Relaxed structures from a DFT study of the ligand transfer F* + Zn(CH3)2 → CH3* + ZnF(CH3), which hands CH3 to a top Zn atom (originally bonded to 5 F) on ZnF2(110)

They can include metastable forms and reference structures, such as a clean host or a free molecule. Learned potentials proposed many of the starting structures, and made any amorphous part.

A slab (C2F96H6Zn49), relaxed in r2SCAN+rVV10 with the first 40 atoms held:
153
Lattice="13.2354 0 0 6.6177 12.4841 0 0 0 25" pbc="T T F"
F 0.038 0 6
F 6.654 0 6
F 6.655 3.121 6
F 13.273 3.121 6
F 6.655 6.242 6
F 13.272 6.242 6
F 6.656 9.364 6
F 13.272 9.363 6
F 4.474 1.561 6.997
F 11.092 1.561 6.997
F 4.474 4.682 6.997
F 11.091 4.682 6.997
F 4.474 7.803 6.997
F 11.091 7.803 6.997
F 11.091 10.924 6.997
F 17.709 10.924 6.997
Zn 6.56 1.561 7.133
Zn 13.178 1.561 7.133
Zn 6.56 4.682 7.133
Zn 13.178 4.682 7.133
Zn 6.56 7.803 7.133
Zn 13.178 7.803 7.133
Zn 6.56 10.924 7.133
Zn 13.178 10.924 7.133
F 2.024 1.561 7.246
F 8.642 1.561 7.245
F 8.642 4.682 7.246
F 15.259 4.682 7.246
F 8.642 7.803 7.246
F 15.259 7.803 7.245
F 8.642 10.924 7.246
F 15.259 10.924 7.246
Zn 3.267 0 7.311
Zn 9.885 0 7.311
Zn 3.267 3.121 7.311
Zn 9.884 3.121 7.311
Zn 9.884 6.242 7.311
Zn 16.502 6.242 7.311
Zn 9.884 9.363 7.311
Zn 16.502 9.363 7.311
F 13.074 0.004 8.559
F 6.461 3.123 8.56
F 13.08 3.126 8.557
F 6.46 6.242 8.561
F 13.08 6.243 8.557
F 6.461 9.362 8.559
F 13.08 9.359 8.557
F 13.074 12.481 8.559
F 3.418 0.009 9.259
F 3.405 3.122 9.266
F 10.031 3.151 9.265
F 3.403 6.243 9.265
F 10.026 6.242 9.287
F 10.032 9.333 9.264
F 16.641 9.363 9.265
F 16.653 12.477 9.259
F 1.329 1.559 10.425
F 7.938 1.554 10.416
F 14.561 4.682 10.442
F 14.561 7.803 10.442
F 7.937 10.931 10.415
F 14.565 10.926 10.424
Zn 9.929 1.561 10.519
Zn 13.24 3.116 10.549
F 7.942 4.687 10.455
Zn 13.238 6.242 10.547
F 7.941 7.798 10.455
Zn 13.24 9.369 10.547
Zn 9.929 10.924 10.517
Zn 0.003 0.001 10.562
Zn 6.621 0 10.563
Zn 3.314 1.565 10.563
Zn 6.627 3.121 10.559
Zn 3.314 4.682 10.557
Zn 9.93 4.708 10.62
Zn 6.619 6.242 10.563
Zn 9.931 7.775 10.62
Zn 16.55 7.803 10.557
Zn 6.627 9.364 10.558
Zn 16.549 10.921 10.562
F 5.299 1.56 10.682
F 11.919 1.561 10.676
F 5.297 4.678 10.674
F 11.927 4.684 10.699
F 5.298 7.807 10.675
F 11.927 7.802 10.7
F 11.919 10.924 10.676
F 18.534 10.925 10.681
F 9.829 0.002 11.842
F 9.806 3.087 11.819
F 9.804 9.398 11.815
F 9.828 12.482 11.841
F 3.221 3.127 11.861
F 16.461 6.243 11.857
F 16.457 9.359 11.86
F 9.826 6.241 11.951
F 13.444 3.085 12.549
F 13.447 9.401 12.548
F 0.17 0.002 12.565
F 6.762 3.11 12.559
F 6.733 6.242 12.565
F 13.454 6.241 12.559
F 6.759 9.376 12.559
F 13.409 12.481 12.565
F 11.267 4.619 13.688
F 11.268 7.868 13.679
Zn 3.35 0.014 13.792
Zn 3.375 3.128 13.811
Zn 9.994 3.093 13.757
Zn 3.359 6.242 13.806
Zn 9.992 9.392 13.751
Zn 16.609 9.356 13.811
Zn 16.583 12.47 13.793
F 11.23 1.538 13.87
F 4.603 1.558 13.872
F 4.603 4.691 13.917
Zn 13.304 4.665 13.906
F 4.602 7.795 13.916
Zn 13.304 7.82 13.9
F 11.23 10.946 13.866
F 17.838 10.927 13.876
Zn 6.688 1.555 13.988
Zn 13.304 1.565 14.002
Zn 6.702 4.675 13.986
Zn 9.976 6.242 13.999
Zn 6.702 7.809 13.983
Zn 6.688 10.928 13.989
Zn 13.303 10.918 14.003
F 8.772 1.541 14.12
F 2.154 1.583 14.145
F 8.77 4.605 14.071
F 15.376 4.686 14.123
F 15.376 7.8 14.122
F 8.769 7.878 14.062
F 8.773 10.943 14.12
F 15.388 10.902 14.146
F 13.223 0.006 15.133
F 6.574 3.114 15.124
F 13.174 3.157 15.12
F 6.682 6.243 15.123
F 13.196 6.246 15.117
F 13.172 9.325 15.12
F 6.58 9.368 15.124
F 13.22 12.478 15.132
H 10.766 5.337 15.737
H 10.722 7.199 15.727
C 10.561 6.267 16.279
H 9.605 6.25 16.794
Zn 12.27 6.327 17.249
H 14.493 7.196 17.972
H 14.368 5.465 18.316
C 13.83 6.415 18.352
H 13.598 6.638 19.393

A slab (C2F96H6Zn49), relaxed in r2SCAN+rVV10 with the first 40 atoms held:
153
Lattice="13.2354 0 0 6.6177 12.4841 0 0 0 25" pbc="T T F"
F 0.038 0 6
F 6.654 0 6
F 6.655 3.121 6
F 13.273 3.121 6
F 6.655 6.242 6
F 13.272 6.242 6
F 6.656 9.364 6
F 13.272 9.363 6
F 4.474 1.561 6.997
F 11.092 1.561 6.997
F 4.474 4.682 6.997
F 11.091 4.682 6.997
F 4.474 7.803 6.997
F 11.091 7.803 6.997
F 11.091 10.924 6.997
F 17.709 10.924 6.997
Zn 6.56 1.561 7.133
Zn 13.178 1.561 7.133
Zn 6.56 4.682 7.133
Zn 13.178 4.682 7.133
Zn 6.56 7.803 7.133
Zn 13.178 7.803 7.133
Zn 6.56 10.924 7.133
Zn 13.178 10.924 7.133
F 2.024 1.561 7.246
F 8.642 1.561 7.245
F 8.642 4.682 7.246
F 15.259 4.682 7.246
F 8.642 7.803 7.246
F 15.259 7.803 7.245
F 8.642 10.924 7.246
F 15.259 10.924 7.246
Zn 3.267 0 7.311
Zn 9.885 0 7.311
Zn 3.267 3.121 7.311
Zn 9.884 3.121 7.311
Zn 9.884 6.242 7.311
Zn 16.502 6.242 7.311
Zn 9.884 9.363 7.311
Zn 16.502 9.363 7.311
F 6.469 0.001 8.559
F 13.088 -0.001 8.559
F 6.471 3.127 8.559
F 13.088 3.121 8.56
F 6.47 6.242 8.56
F 13.086 6.243 8.562
F 6.47 9.357 8.558
F 13.087 9.363 8.56
F 3.39 0.01 9.26
F 3.388 3.121 9.267
F 9.998 3.148 9.266
F 3.393 6.243 9.266
F 9.984 6.241 9.285
F 9.999 9.335 9.264
F 16.625 9.363 9.267
F 16.626 12.476 9.26
F 7.93 10.927 10.448
F 1.318 1.565 10.467
F 7.932 1.559 10.451
Zn 9.925 1.559 10.524
F 7.925 4.689 10.511
F 14.552 4.683 10.462
F 7.925 7.793 10.511
F 14.553 7.801 10.462
Zn 9.924 10.926 10.52
F 14.555 10.921 10.46
Zn 13.23 0.001 10.567
Zn 3.301 1.566 10.566
Zn 6.607 3.115 10.554
Zn 13.223 3.123 10.563
Zn 3.298 4.683 10.559
Zn 9.918 4.704 10.617
Zn 6.596 6.241 10.553
Zn 13.222 6.242 10.566
Zn 9.919 7.777 10.614
Zn 16.535 7.803 10.56
Zn 6.609 9.369 10.552
Zn 13.225 9.363 10.561
Zn 16.538 10.919 10.565
Zn 13.231 12.483 10.564
F 5.285 1.553 10.651
F 11.913 1.555 10.651
F 5.284 4.677 10.652
F 11.91 4.683 10.666
F 5.285 7.809 10.656
F 11.911 7.805 10.668
F 11.912 10.928 10.653
F 18.522 10.929 10.652
F 9.847 0 11.85
F 9.868 3.084 11.825
F 9.848 9.399 11.818
F 9.841 12.482 11.847
F 3.235 3.129 11.868
F 9.905 6.241 11.942
F 16.473 6.243 11.864
F 16.471 9.357 11.868
F 6.739 0.001 12.568
F 6.667 3.083 12.555
F 13.353 3.122 12.565
F 6.617 6.241 12.57
F 13.368 6.24 12.569
F 6.675 9.403 12.557
F 13.369 9.37 12.562
F 6.736 12.482 12.573
Zn 3.345 0.013 13.798
Zn 3.332 3.13 13.821
Zn 9.955 3.091 13.772
F 8.687 4.613 13.849
Zn 3.32 6.243 13.817
Zn 9.95 9.392 13.759
Zn 16.565 9.356 13.822
Zn 16.581 12.47 13.801
F 11.204 1.537 13.909
F 4.578 1.579 13.939
F 11.188 4.627 13.933
Zn 6.651 4.671 13.937
Zn 6.652 7.816 13.917
F 8.695 7.86 13.879
F 11.199 7.865 13.881
F 11.202 10.944 13.896
F 17.818 10.904 13.947
Zn 6.661 1.565 14.008
Zn 13.28 1.552 14
F 4.579 4.697 13.969
Zn 13.258 4.675 13.995
Zn 9.98 6.245 13.987
F 4.579 7.793 13.966
Zn 13.261 7.81 13.989
Zn 6.663 10.919 14.017
Zn 13.279 10.93 13.994
F 8.744 1.542 14.102
F 2.126 1.561 14.098
F 15.353 4.683 14.109
F 15.353 7.801 14.111
F 8.745 10.942 14.105
F 15.362 10.923 14.101
F 6.583 0.005 15.139
F 6.626 3.148 15.134
F 13.231 3.111 15.136
F 13.162 6.245 15.123
F 6.709 6.253 15.143
F 6.644 9.327 15.139
F 13.22 9.371 15.132
F 19.827 12.477 15.147
H 9.16 5.555 15.718
H 9.793 7.295 15.893
C 9.496 6.362 16.383
H 10.325 6.007 16.99
Zn 7.766 6.776 17.207
H 5.606 7.944 17.592
C 6.193 7.243 18.19
H 5.582 6.357 18.375
H 6.416 7.711 19.149

A slab (C2F96H6Zn49), relaxed in r2SCAN+rVV10 with the first 40 atoms held:
153
Lattice="13.2354 0 0 6.6177 12.4841 0 0 0 25" pbc="T T F"
F 0.038 0 6
F 6.654 0 6
F 6.655 3.121 6
F 13.273 3.121 6
F 6.655 6.242 6
F 13.272 6.242 6
F 6.656 9.364 6
F 13.272 9.363 6
F 4.474 1.561 6.997
F 11.092 1.561 6.997
F 4.474 4.682 6.997
F 11.091 4.682 6.997
F 4.474 7.803 6.997
F 11.091 7.803 6.997
F 11.091 10.924 6.997
F 17.709 10.924 6.997
Zn 6.56 1.561 7.133
Zn 13.178 1.561 7.133
Zn 6.56 4.682 7.133
Zn 13.178 4.682 7.133
Zn 6.56 7.803 7.133
Zn 13.178 7.803 7.133
Zn 6.56 10.924 7.133
Zn 13.178 10.924 7.133
F 2.024 1.561 7.246
F 8.642 1.561 7.245
F 8.642 4.682 7.246
F 15.259 4.682 7.246
F 8.642 7.803 7.246
F 15.259 7.803 7.245
F 8.642 10.924 7.246
F 15.259 10.924 7.246
Zn 3.267 0 7.311
Zn 9.885 0 7.311
Zn 3.267 3.121 7.311
Zn 9.884 3.121 7.311
Zn 9.884 6.242 7.311
Zn 16.502 6.242 7.311
Zn 9.884 9.363 7.311
Zn 16.502 9.363 7.311
F 6.469 0.001 8.559
F 13.088 0 8.559
F 6.471 3.127 8.559
F 13.088 3.122 8.56
F 6.47 6.243 8.559
F 13.086 6.243 8.562
F 6.47 9.358 8.558
F 13.087 9.364 8.56
F 3.391 0.01 9.26
F 3.389 3.122 9.267
F 9.999 3.149 9.265
F 3.393 6.243 9.266
F 9.986 6.241 9.285
F 10.001 9.335 9.265
F 16.626 9.363 9.267
F 16.628 12.476 9.261
F 7.932 10.928 10.446
F 1.319 1.565 10.465
F 7.933 1.559 10.45
Zn 9.925 1.558 10.524
F 7.926 4.689 10.51
F 14.553 4.683 10.462
F 7.926 7.794 10.51
F 14.554 7.802 10.461
Zn 9.925 10.927 10.521
F 14.556 10.922 10.459
Zn 6.614 -0.001 10.564
Zn 13.231 0.002 10.566
Zn 3.302 1.566 10.566
Zn 6.608 3.115 10.553
Zn 13.224 3.123 10.563
Zn 3.299 4.683 10.558
Zn 9.919 4.704 10.617
Zn 6.597 6.241 10.552
Zn 13.224 6.243 10.567
Zn 9.92 7.778 10.614
Zn 16.536 7.803 10.559
Zn 6.61 9.37 10.551
Zn 13.227 9.363 10.561
Zn 16.539 10.92 10.566
F 5.286 1.554 10.651
F 11.913 1.555 10.652
F 5.285 4.677 10.652
F 11.911 4.683 10.668
F 5.286 7.81 10.656
F 11.912 7.805 10.669
F 11.912 10.928 10.653
F 18.523 10.929 10.653
F 3.225 0 11.848
F 9.867 3.084 11.824
F 9.847 9.399 11.818
F 9.846 0 11.85
F 3.236 3.13 11.867
F 9.904 6.242 11.942
F 16.474 6.243 11.863
F 16.471 9.357 11.868
F 6.74 0.002 12.568
F 6.669 3.083 12.555
F 13.356 3.117 12.566
F 6.621 6.242 12.569
F 13.372 6.24 12.569
F 6.68 9.403 12.556
F 13.371 9.372 12.562
F 6.738 12.482 12.573
Zn 3.346 0.015 13.799
Zn 3.335 3.131 13.821
Zn 9.958 3.092 13.77
F 8.69 4.612 13.849
Zn 3.321 6.244 13.815
Zn 9.952 9.393 13.76
Zn 16.567 9.356 13.822
Zn 16.582 12.47 13.802
F 11.205 1.537 13.907
F 4.58 1.579 13.937
F 11.192 4.627 13.925
Zn 6.653 4.671 13.936
Zn 6.654 7.818 13.917
F 8.699 7.86 13.886
F 11.202 7.867 13.877
F 11.203 10.945 13.896
F 17.819 10.904 13.944
Zn 6.663 1.565 14.008
Zn 13.281 1.555 13.997
F 4.581 4.699 13.969
Zn 13.26 4.676 13.996
Zn 9.985 6.245 13.986
F 4.581 7.793 13.964
Zn 13.263 7.811 13.988
Zn 6.664 10.92 14.016
Zn 13.28 10.93 13.993
F 8.746 1.542 14.103
F 2.128 1.564 14.099
F 15.355 4.684 14.109
F 15.355 7.802 14.111
F 8.746 10.943 14.105
F 15.364 10.923 14.103
F 6.586 0.005 15.139
F 6.625 3.15 15.134
F 13.23 3.114 15.136
F 13.159 6.246 15.123
F 6.715 6.254 15.14
F 6.645 9.329 15.139
F 13.22 9.372 15.132
F 19.826 12.48 15.145
H 9.172 5.547 15.715
H 9.818 7.282 15.901
C 9.504 6.351 16.385
H 10.324 5.987 16.999
Zn 7.769 6.772 17.195
H 5.768 8.151 17.729
H 5.453 6.447 18.092
C 6.194 7.247 18.17
H 6.384 7.436 19.227

A slab (CF95H3Zn48), relaxed in r2SCAN+rVV10 with the first 40 atoms held:
147
Lattice="13.2354 0 0 6.6177 12.4841 0 0 0 25" pbc="T T F"
F 0.038 0 6
F 6.654 0 6
F 6.655 3.121 6
F 13.273 3.121 6
F 6.655 6.242 6
F 13.272 6.242 6
F 6.656 9.364 6
F 13.272 9.363 6
F 4.474 1.561 6.997
F 11.092 1.561 6.997
F 4.474 4.682 6.997
F 11.091 4.682 6.997
F 4.474 7.803 6.997
F 11.091 7.803 6.997
F 11.091 10.924 6.997
F 17.709 10.924 6.997
Zn 6.56 1.561 7.133
Zn 13.178 1.561 7.133
Zn 6.56 4.682 7.133
Zn 13.178 4.682 7.133
Zn 6.56 7.803 7.133
Zn 13.178 7.803 7.133
Zn 6.56 10.924 7.133
Zn 13.178 10.924 7.133
F 2.024 1.561 7.246
F 8.642 1.561 7.245
F 8.642 4.682 7.246
F 15.259 4.682 7.246
F 8.642 7.803 7.246
F 15.259 7.803 7.245
F 8.642 10.924 7.246
F 15.259 10.924 7.246
Zn 3.267 0 7.311
Zn 9.885 0 7.311
Zn 3.267 3.121 7.311
Zn 9.884 3.121 7.311
Zn 9.884 6.242 7.311
Zn 16.502 6.242 7.311
Zn 9.884 9.363 7.311
Zn 16.502 9.363 7.311
F 13.069 0.021 8.534
F 13.075 6.222 8.547
F 6.462 0.005 8.552
F 6.465 3.124 8.557
F 13.08 3.121 8.559
F 6.471 6.237 8.562
F 6.467 9.357 8.556
F 13.086 9.364 8.556
F 3.374 0.014 9.26
F 10.045 0.014 9.259
F 3.354 3.118 9.269
F 10.046 3.17 9.275
F 3.363 6.236 9.268
F 10.013 6.23 9.317
F 10.01 9.309 9.266
F 16.625 9.366 9.262
F 7.939 1.567 10.432
F 14.557 7.823 10.408
F 7.93 10.91 10.374
F 14.56 10.943 10.429
F 1.3 1.573 10.502
Zn 9.934 1.575 10.518
Zn 13.221 3.119 10.542
F 7.937 4.678 10.508
F 14.534 4.662 10.506
Zn 13.22 6.272 10.506
F 7.938 7.78 10.513
Zn 9.925 10.912 10.501
Zn 6.614 12.45 10.492
Zn 6.618 0.011 10.555
Zn 3.303 1.561 10.565
F 5.28 1.555 10.641
Zn 6.611 3.12 10.555
Zn 3.299 4.683 10.559
F 5.275 4.669 10.631
Zn 6.603 6.233 10.564
F 5.278 7.799 10.634
Zn 16.535 7.806 10.564
Zn 6.618 9.346 10.562
Zn 13.229 9.383 10.565
Zn 16.538 10.924 10.557
F 18.52 10.916 10.615
F 11.947 1.558 10.729
Zn 9.922 4.725 10.693
Zn 9.924 7.757 10.705
F 11.916 7.824 10.651
F 11.913 10.945 10.651
F 11.946 4.667 10.766
F 3.181 0.004 11.846
F 9.855 0.008 11.839
F 9.891 3.065 11.835
F 9.812 9.435 11.813
F 3.218 3.124 11.863
F 16.436 6.235 11.867
F 16.462 9.365 11.859
F 9.944 6.225 12.05
F 6.633 3.074 12.549
F 13.433 6.354 12.478
F 6.788 12.341 12.478
F 6.758 0.028 12.557
F 6.615 6.225 12.554
F 6.647 9.39 12.559
F 13.432 9.433 12.558
F 13.429 3.078 12.703
Zn 13.273 1.393 13.704
Zn 13.258 4.844 13.73
F 11.276 7.981 13.701
Zn 3.302 0.021 13.8
Zn 3.348 3.136 13.81
Zn 9.945 3.088 13.801
F 8.69 4.551 13.812
Zn 16.529 6.249 13.824
Zn 9.974 9.411 13.775
Zn 16.579 9.357 13.816
Zn 16.571 12.463 13.793
F 11.268 1.5 13.896
F 4.526 1.559 13.945
F 4.561 7.794 13.927
F 8.66 7.975 13.856
F 17.827 10.927 13.918
F 11.201 10.989 13.88
Zn 6.655 1.573 13.987
F 11.44 4.273 14.03
F 4.52 4.71 13.98
Zn 6.682 4.681 13.975
Zn 6.661 7.79 13.984
Zn 13.239 7.89 14.021
Zn 6.663 10.858 14.035
Zn 13.278 10.959 13.988
F 8.771 1.525 14.124
F 2.045 1.617 14.113
F 15.267 4.636 14.099
F 15.34 7.807 14.117
F 15.372 10.914 14.111
F 8.732 10.967 14.143
Zn 9.905 6.302 14.229
F 13.25 6.233 15.045
F 6.594 0.029 15.13
F 13.234 0.048 15.058
F 6.544 3.126 15.118
F 6.638 6.231 15.121
F 6.529 9.332 15.171
F 13.229 9.43 15.169
C 10.109 6.192 16.16
H 10.456 5.205 16.468
H 10.835 6.925 16.515
H 9.141 6.385 16.625

A slab (C2F96H6Zn49), relaxed in r2SCAN+rVV10 with the first 40 atoms held:
153
Lattice="13.2354 0 0 6.6177 12.4841 0 0 0 25" pbc="T T F"
F 0.038 0 6
F 6.654 0 6
F 6.655 3.121 6
F 13.273 3.121 6
F 6.655 6.242 6
F 13.272 6.242 6
F 6.656 9.364 6
F 13.272 9.363 6
F 4.474 1.561 6.997
F 11.092 1.561 6.997
F 4.474 4.682 6.997
F 11.091 4.682 6.997
F 4.474 7.803 6.997
F 11.091 7.803 6.997
F 11.091 10.924 6.997
F 17.709 10.924 6.997
Zn 6.56 1.561 7.133
Zn 13.178 1.561 7.133
Zn 6.56 4.682 7.133
Zn 13.178 4.682 7.133
Zn 6.56 7.803 7.133
Zn 13.178 7.803 7.133
Zn 6.56 10.924 7.133
Zn 13.178 10.924 7.133
F 2.024 1.561 7.246
F 8.642 1.561 7.245
F 8.642 4.682 7.246
F 15.259 4.682 7.246
F 8.642 7.803 7.246
F 15.259 7.803 7.245
F 8.642 10.924 7.246
F 15.259 10.924 7.246
Zn 3.267 0 7.311
Zn 9.885 0 7.311
Zn 3.267 3.121 7.311
Zn 9.884 3.121 7.311
Zn 9.884 6.242 7.311
Zn 16.502 6.242 7.311
Zn 9.884 9.363 7.311
Zn 16.502 9.363 7.311
F 6.452 0.008 8.549
F 13.062 0.019 8.533
F 13.073 6.222 8.546
F 6.464 9.351 8.547
F 6.463 3.13 8.553
F 13.079 3.121 8.558
F 6.467 6.239 8.557
F 13.085 9.364 8.554
F 3.383 0.012 9.256
F 10.057 0.019 9.254
F 3.365 3.145 9.271
F 10.046 3.169 9.275
F 3.376 6.234 9.289
F 10.007 6.233 9.318
F 10.005 9.308 9.267
F 16.639 9.336 9.262
F 7.944 1.556 10.408
F 14.562 7.82 10.412
F 7.933 10.919 10.353
F 14.557 10.951 10.405
F 1.293 1.567 10.484
Zn 3.3 1.564 10.539
Zn 9.934 1.576 10.52
Zn 6.618 3.11 10.538
Zn 13.228 3.121 10.541
F 7.941 4.678 10.498
F 14.536 4.665 10.515
Zn 6.608 6.23 10.54
Zn 13.226 6.273 10.506
F 7.938 7.781 10.516
Zn 6.621 9.357 10.535
Zn 9.925 10.912 10.504
Zn 16.537 10.923 10.523
Zn 6.611 12.454 10.495
Zn 6.613 0.009 10.556
F 5.282 1.555 10.639
Zn 3.305 4.703 10.621
F 11.916 7.826 10.646
Zn 16.54 7.783 10.623
Zn 13.238 9.382 10.56
F 18.523 10.916 10.606
F 11.945 1.564 10.738
F 5.291 4.67 10.664
Zn 9.929 4.725 10.686
F 5.296 7.796 10.674
Zn 9.93 7.758 10.704
F 11.911 10.942 10.651
F 11.945 4.664 10.756
F 3.175 0.003 11.838
F 9.864 0.007 11.833
F 3.181 3.09 11.842
F 9.869 3.07 11.837
F 9.804 9.431 11.819
F 16.44 9.401 11.829
F 16.433 6.235 11.949
F 9.942 6.222 12.053
F 6.702 3.024 12.529
F 6.703 6.219 12.549
F 13.414 6.356 12.473
F 13.425 9.449 12.549
F 6.715 9.452 12.531
F 6.786 12.337 12.486
F 6.759 0.027 12.56
F 13.416 3.071 12.709
Zn 13.278 1.384 13.709
F 4.597 4.625 13.742
Zn 13.296 4.839 13.725
F 4.625 7.88 13.735
F 11.289 7.969 13.697
Zn 3.297 0.009 13.791
Zn 3.348 3.119 13.788
Zn 9.944 3.109 13.797
Zn 6.676 7.83 13.809
Zn 9.984 9.399 13.779
Zn 16.572 9.378 13.781
Zn 16.58 12.482 13.785
F 4.532 1.544 13.942
F 11.273 1.53 13.914
Zn 6.662 4.639 13.878
F 8.667 4.561 13.859
F 8.66 7.967 13.879
F 17.837 10.942 13.924
F 11.197 10.984 13.877
Zn 6.656 1.567 14.003
F 11.416 4.35 13.96
Zn 3.351 6.249 13.988
Zn 13.274 7.891 14.012
Zn 13.281 10.961 13.985
F 8.777 1.54 14.135
F 2.044 1.586 14.11
F 15.28 4.579 14.101
F 15.345 7.865 14.056
Zn 6.662 10.852 14.073
F 15.376 10.944 14.107
Zn 9.983 6.286 14.217
F 8.727 10.947 14.173
F 13.254 6.231 15.035
F 6.595 0.027 15.142
F 13.225 0.043 15.077
F 6.537 3.15 15.114
F 6.505 6.259 15.104
F 6.5 9.263 15.157
F 13.212 9.434 15.162
F 3.817 6.277 15.861
C 10.063 6.223 16.163
H 10.333 5.228 16.519
H 10.81 6.925 16.538
H 9.086 6.484 16.576
Zn 5.406 6.796 16.728
H 7.101 8.075 18.007
C 6.239 7.478 18.303
H 6.577 6.659 18.939
H 5.55 8.102 18.871

A slab (C2F96H6Zn49), relaxed in r2SCAN+rVV10 with the first 40 atoms held:
153
Lattice="13.2354 0 0 6.6177 12.4841 0 0 0 25" pbc="T T F"
F 0.038 0 6
F 6.654 0 6
F 6.655 3.121 6
F 13.273 3.121 6
F 6.655 6.242 6
F 13.272 6.242 6
F 6.656 9.364 6
F 13.272 9.363 6
F 4.474 1.561 6.997
F 11.092 1.561 6.997
F 4.474 4.682 6.997
F 11.091 4.682 6.997
F 4.474 7.803 6.997
F 11.091 7.803 6.997
F 11.091 10.924 6.997
F 17.709 10.924 6.997
Zn 6.56 1.561 7.133
Zn 13.178 1.561 7.133
Zn 6.56 4.682 7.133
Zn 13.178 4.682 7.133
Zn 6.56 7.803 7.133
Zn 13.178 7.803 7.133
Zn 6.56 10.924 7.133
Zn 13.178 10.924 7.133
F 2.024 1.561 7.246
F 8.642 1.561 7.245
F 8.642 4.682 7.246
F 15.259 4.682 7.246
F 8.642 7.803 7.246
F 15.259 7.803 7.245
F 8.642 10.924 7.246
F 15.259 10.924 7.246
Zn 3.267 0 7.311
Zn 9.885 0 7.311
Zn 3.267 3.121 7.311
Zn 9.884 3.121 7.311
Zn 9.884 6.242 7.311
Zn 16.502 6.242 7.311
Zn 9.884 9.363 7.311
Zn 16.502 9.363 7.311
F 6.454 3.137 8.542
F 6.455 0.004 8.555
F 13.069 0.005 8.554
F 13.078 3.121 8.556
F 6.459 6.23 8.55
F 13.079 6.24 8.556
F 6.466 9.352 8.561
F 13.083 9.364 8.556
F 3.419 0.004 9.255
F 10.032 0 9.259
F 3.436 3.124 9.264
F 9.998 3.173 9.274
F 3.437 6.236 9.263
F 9.979 6.239 9.315
F 10.017 9.312 9.266
F 16.645 9.37 9.264
F 7.93 1.544 10.394
F 1.33 1.559 10.412
F 14.575 4.676 10.41
F 14.57 7.804 10.413
F 7.93 10.942 10.408
F 14.567 10.925 10.422
Zn 9.927 1.57 10.514
Zn 6.626 3.097 10.501
F 7.916 4.69 10.538
Zn 6.614 6.261 10.519
F 7.935 7.797 10.493
Zn 16.546 7.808 10.547
Zn 9.927 10.916 10.501
Zn 13.231 0.01 10.559
Zn 3.309 1.559 10.554
Zn 13.244 3.123 10.554
Zn 3.319 4.681 10.554
Zn 13.242 6.239 10.551
Zn 6.626 9.379 10.56
Zn 13.236 9.359 10.553
Zn 16.546 10.924 10.568
Zn 13.237 12.47 10.562
F 5.298 1.553 10.661
F 11.913 1.571 10.679
F 5.316 4.673 10.73
Zn 9.933 4.722 10.677
F 11.923 4.677 10.687
F 5.299 7.806 10.657
Zn 9.931 7.76 10.695
F 11.922 7.795 10.679
F 11.92 10.922 10.671
F 18.527 10.937 10.662
F 3.227 0.004 11.839
F 9.817 0.008 11.844
F 9.752 3.07 11.832
F 16.468 6.245 11.847
F 9.783 9.43 11.805
F 3.229 3.121 11.853
F 16.495 9.351 11.867
F 9.836 6.222 12.041
F 6.734 3.003 12.524
F 13.476 3.084 12.541
F 13.487 6.232 12.526
F 13.486 9.406 12.535
F 0.164 0.002 12.559
F 6.785 0.002 12.572
F 6.685 6.297 12.563
F 6.682 9.409 12.559
F 11.262 4.542 13.631
Zn 6.612 4.638 13.622
F 11.303 7.978 13.562
Zn 3.367 0.015 13.789
Zn 3.321 3.12 13.803
Zn 10.015 3.069 13.773
F 4.595 4.694 13.84
Zn 16.528 6.242 13.795
Zn 16.644 9.341 13.819
Zn 9.985 9.405 13.761
Zn 16.571 12.454 13.795
F 11.218 1.495 13.864
F 4.617 1.6 13.916
Zn 13.262 4.665 13.946
Zn 13.282 7.823 13.934
F 8.685 7.965 13.923
F 17.842 10.909 13.895
F 11.234 10.972 13.871
Zn 6.688 1.542 14.018
Zn 13.299 1.54 13.979
F 4.638 7.722 13.975
Zn 6.72 7.815 13.982
Zn 6.69 10.911 14.008
Zn 13.31 10.919 13.989
F 2.156 1.551 14.136
F 15.397 7.828 14.118
F 15.394 10.9 14.139
F 8.763 10.958 14.126
F 8.749 1.532 14.163
F 8.639 4.429 14.173
F 15.383 4.671 14.159
Zn 10.154 6.299 14.155
F 6.59 0.001 15.149
F 13.196 3.107 15.101
F 6.553 3.245 15.111
F 6.795 6.025 15.146
F 13.201 6.247 15.052
F 13.208 9.361 15.116
F 19.832 12.472 15.134
F 6.537 9.331 15.15
C 10.213 6.42 16.108
Zn 7.787 4.659 16.195
H 10.958 7.184 16.348
H 10.545 5.499 16.589
H 9.268 6.739 16.557
H 9.283 3.452 17.802
C 8.375 4.046 17.913
H 7.606 3.429 18.376
H 8.596 4.894 18.56
